Within DFT-r2SCAN, Y3O4Cl in Cmcm is found to have a net moment of 0.00 μB per atom.